r²SCAN+rVV10 with HSE06 band edges gives Pm-3m LiTl(111) on P63/mmc K3Bi(10-10) (remark: this method failed a lab check: a barrier's change between two metals on one substrate) a hole barrier of 0.42 eV.
r²SCAN with dielectric-dependent hybrid r²SCAN band edges predicts that the amorphous SiO$_{2}$/GaN(0001) insulator-semiconductor interface (remark: a learned potential made the glass; doubtful; this method failed its lab check) has a hole barrier of 2.88 eV. In the lab, the interface of GaN with SiO2 shows a valence band offset of 3.2 eV (GaN's edge is the higher, PEALD SiO2, XPS).
r²SCAN+rVV10 with HSE06 band edges predicts that Fm-3m HfB12(111) on P-3m1 Mg3Sb2(0001) (remark: this method failed a lab check: a barrier's change between two metals on one substrate) has a hole barrier of 0.03 eV.
r²SCAN+rVV10 with HSE06 band edges gives SrMg$_{2}$Bi$_{2}$(0001) (P$\bar{3}$m1) contacted by Sc$_{3}$InN(111) (Pm$\bar{3}$m) (remark: this method failed a lab check: a barrier's change between two metals on one substrate) a hole barrier of 0.01 eV.
r²SCAN+rVV10 with HSE06 band edges predicts that GeTe(11$\bar{2}$0) (R3m) contacted by PdGa(110) (P2$_{1}$3) (remark: this method failed a lab check: a barrier's change between two metals on one substrate) has a hole barrier of -0.19 eV.
r²SCAN with HSE06 band edges gives Al on top of Ga$_{2}$AsP(001) (remark: this method failed a lab check: a barrier's change between two contacts on one III–V crystal; this method failed a lab check: a barrier's change between two nitrides or other such compounds on Si or Ge) a hole barrier of 0.70 eV.
r²SCAN+rVV10 with HSE06 band edges gives GeTe(11$\bar{2}$0) (R3m) contacted by NbN(10$\bar{1}$0) (P$\bar{6}$m2) (remark: this method failed a lab check: a barrier's change between two metals on one substrate) a hole barrier of -0.28 eV.
r²SCAN+rVV10 with HSE06 band edges gives GeTe(11$\bar{2}$0) (R3m) contacted by WSi$_{2}$(001) (I4/mmm) (remark: this method failed a lab check: a barrier's change between two metals on one substrate) a hole barrier of 0.04 eV.
r²SCAN+rVV10 with HSE06 band edges predicts that GeTe(11$\bar{2}$0) (R3m) contacted by ZrH$_{2}$(101) (I4/mmm) (remark: this method failed a lab check: a barrier's change between two metals on one substrate) has a hole barrier of -0.07 eV.
r²SCAN with hybrid band edges gives amorphous Si0.7Al0.3O0.74N0.74 on monolayer MoS2 (remark: a learned potential made the glass; this method failed its lab check) a hole barrier of 1.15 eV.
r²SCAN with hybrid band edges gives the amorphous Al$_{0.7}$Hf$_{0.3}$ON$_{0.43}$/GaN insulator-semiconductor interface (remark: a learned potential made the glass; this method missed its lab check) a hole barrier of 0.439 eV.
r²SCAN with hybrid band edges predicts that amorphous Al0.7Si0.3N1.1 on 4H-SiC (remark: a learned potential made the glass; this method missed its lab check) has a hole barrier of 0.107 eV.
r²SCAN with hybrid band edges gives the amorphous Sc$_{0.8}$Y$_{0.2}$O$_{1.5}$/1L-MoS$_{2}$ insulator-semiconductor interface (remark: a learned potential made the glass; this method failed its lab check) a hole barrier of 0.554 eV.
r²SCAN with HSE06 band edges predicts that PdH on SiGe(110) (remark: this method failed its lab check) has a hole barrier of 0.28 eV.
r²SCAN with hybrid band edges gives amorphous Sr0.9Al0.1O1.05 on GaN (remark: a learned potential made the glass; this method missed its lab check) a hole barrier of 0.024 eV.
r²SCAN+rVV10 with HSE06 band edges gives PtAs$_{2}$(110) (Pa$\bar{3}$) contacted by IrSi(010) (Pnma) (remark: this method failed a lab check: a barrier's change between two metals on one substrate) a hole barrier of 0.35 eV.
r²SCAN+rVV10 with HSE06 band edges predicts that Ca$_{3}$BiN(110) (Pm$\bar{3}$m) contacted by Nb$_{3}$Si$_{2}$(110) (P4/mbm) (remark: this method failed a lab check: a barrier's change between two metals on one substrate) has a hole barrier of 0.02 eV.
r²SCAN with hybrid band edges predicts that the amorphous TiO$_{1.22}$N$_{0.52}$/GaN insulator-semiconductor interface (remark: a learned potential made the glass; this method missed its lab check) has a hole barrier of -0.089 eV.
r²SCAN+rVV10 with HSE06 band edges predicts that C2/c Cu6Sn5(001) on R3m GeTe(11-20) (remark: this method failed a lab check: a barrier's change between two metals on one substrate) has a hole barrier of -0.10 eV.
r²SCAN with hybrid band edges predicts that the amorphous DyO$_{0.91}$N$_{0.39}$/GaN insulator-semiconductor interface (remark: a learned potential made the glass; 4f levels left out; this method missed its lab check) has a hole barrier of -0.404 eV.
r²SCAN with hybrid band edges predicts that the amorphous Ti$_{0.8}$Ta$_{0.2}$O$_{2.1}$/GaN insulator-semiconductor interface (remark: a learned potential made the glass; this method missed its lab check) has a hole barrier of 1.074 eV.
r²SCAN+rVV10 with HSE06 band edges predicts that GeTe(11$\bar{2}$0) (R3m) contacted by LiPb(11$\bar{2}$0) (R$\bar{3}$m) (remark: this method failed a lab check: a barrier's change between two metals on one substrate) has a hole barrier of 0.21 eV.
r²SCAN with HSE06 band edges predicts that the amorphous SiO$_{2}$/Si(001) insulator-semiconductor interface (remark: the glass was annealed by switching bonds; this method missed its lab check) has a hole barrier of 3.58 eV and a photoemission threshold of 3.59 eV. Experiment gives the interface of SiO2 with Si a valence band offset of 4.7 eV (Si's edge is the higher, barrier for hole injection into gate oxide).
r²SCAN with hybrid band edges gives the amorphous ScO$_{1.29}$N$_{0.14}$/1L-MoS$_{2}$ insulator-semiconductor interface (remark: a learned potential made the glass; this method failed its lab check) a hole barrier of 0.146 eV.